Calculated properties

[r2SCAN+rVV10] one Ru atom adsorbed on the Ir(111) slab with an applied equibiaxial tensile strain of 1.5% (remark: functionals disagree on its spin): distance to the nearest Ir atom (at the easiest hop's saddle) = 2.40 Å, height above the clean surface's outermost atom (at the easiest hop's saddle) = 1.89 Å, Bader charge (at the easiest hop's saddle) = 0.35 e, magnitude of its Hirshfeld spin moment (at the easiest hop's saddle) = 2.41 μB
[r2SCAN+rVV10] a single Cu adatom on Mo(110) with Ir in a quarter of its top layer (remark: the added element's arrangement is assumed): distance to the nearest Ir atom (at its lowest site) = 2.45 Å, height above the clean surface's outermost atom (at its lowest site) = 1.70 Å, Bader charge (at its lowest site) = -0.15 e, magnitude of its Hirshfeld spin moment (at its lowest site) = 0.00 μB
[PBEsol] single Cu adatom on one layer of pseudomorphic Ir on Rh(111) (remark: the added element's arrangement is assumed): distance to the nearest Ir atom (at the easiest hop's saddle) = 2.41 Å, height above the clean surface's outermost atom (at the easiest hop's saddle) = 1.97 Å, Bader charge (at the easiest hop's saddle) = 0.29 e, magnitude of its Hirshfeld spin moment (at the easiest hop's saddle) = 0.00 μB